DFT results

r2SCAN+U gives Cu2NiCl6 (space group C2/m) a shear modulus of 11 GPa and an elastic modulus of 27 GPa. DFT (r2SCAN) predicts that the copper scandium oxide CuSc3O6 (space group Ia-3) has a total magnetic moment per atom of 0.00 Bohr magnetons per atom. DFT (r2SCAN) predicts that the iron rhenium nitride FeRe2N3 (space group P4/mmm) has a maximum magnetic moment on an individual atom of 2.85 μ_B, a saturation magnetic polarisation Js of 0.00 T, a spin polarization ratio at the Fermi energy (absolute value) of 0.00 % and a ferromagnetic stabilization energy relative to the lowest competing magnetic order of -117.9 meV per magnetic atom. hybrid DFT (HSE06) predicts that sinhalite (AlBMgO4) has a computed band gap of 8.26 eV. DFT (r2SCAN) gives Rh2Sn6Ge (space group P-3m1) (no spin) a formation energy per atom of -0.22 eV atom⁻¹. r2SCAN+rVV10 gives NiCoTe3 (space group P2/m) an average volume per atom of 21.9 Å^3/atom. DFT (r2SCAN) gives the yttrium zinc molybdenum oxide YZn2MoO6 (space group Pca21) an average volume per atom of 12.2 Å^3/atom. r2SCAN+rVV10 predicts that LaScC2 (space group Pm) has a formation energy per atom of -0.36 eV atom⁻¹. DFT (r2SCAN) predicts that Ge2O6Pb (space group P321) has an average volume per atom of 10.7 Å^3/atom. DFT (r2SCAN) predicts that AlCoGeMgO6 (space group R-3) has a crystallographic density Dx of 5.14 g/cm3 and an energy above the lowest-energy combination of other phases of 76 meV atom⁻¹. DFT (r2SCAN) gives the titanium manganese carbide Ti5Mn3C (space group P4/mmm) (remark: the magnetic order is undecided) a total magnetic moment per atom of 0.18 Bohr magnetons per atom. DFT (r2SCAN) gives the (001) surface of lithium molybdenum oxide Li4MoO5 (space group P-1) an ionisation energy of 5.87 eV.